Compound & Case & Functional & Remark & Result \\
\hline
bare monoclinic HfO2(001) & surface O atom (bonded to Hf, and to C of the adsorbate; 0.2 Å above the adsorbate-free surface's top heavy atom) beside intact adsorbed hexafluoroacetylacetone (enol), coverage 0.95 per nm² & HSE06 ΔSCF on r2SCAN+rVV10 geometries & its lab check passed, but had no case like this; the surface is metastable, as it has a lower form; at best metastable, as a reacted form is lower; a bond of the surface opens & core-level O 1s binding energy (from the vacuum level of the adsorbate-free surface, calibrated to one measured line) 537.03 eV; core-level O 1s binding-energy shift (relative to the substrate's own line) 0.99 eV \\
(0001) face of low quartz (α-SiO2), terminated by geminal silanols at 9.7 per nm² & surface O atom (bonded to H and Si, and to In of the adsorbate; donating an H bond to O; 0.2 Å below the adsorbate-free surface's top heavy atom) beside the adsorbed product of the step O-H* + InMe3 → O-InMe2* + CH4, at a coverage of 0.70/nm² & r2SCAN ΔSCF on r2SCAN+rVV10 geometries & its lab check passed, but had no case like this; the product may have lower forms & core-level O 1s binding energy (from the vacuum level of the adsorbate-free surface, calibrated to one measured line) 538.64 eV; core-level O 1s binding-energy shift (relative to the substrate's own line) 0.63 eV; initial-state part of the O 1s shift (relative to the substrate's own line) 0.58 eV; final-state (screening) part of the O 1s shift (relative to the substrate's own line) 0.05 eV \\
hydroxylated α-Al2O3(0001) (15.3 bridging OH/nm²) & O atom (in C4H10AlO4; bonded to 2 O) of the adsorbed product of the step O-AlMe(OiPr)* + O3 → O-AlMe(OCMe2-OOOH)* (earlier: AlMe2(OiPr) monomer binds at O-H and loses Me as CH4), at a coverage of 0.73/nm² & PBEsol ΔSCF on r2SCAN+rVV10 geometries & its lab check passed, but had no case like this; the product may have lower forms; less sure, as electrons probably drifted into a level that the hole pulls down & core-level O 1s binding energy (from the vacuum level of the adsorbate-free surface, calibrated to one measured line) 538.92 eV; core-level O 1s binding-energy shift (relative to the substrate's own line) 4.58 eV \\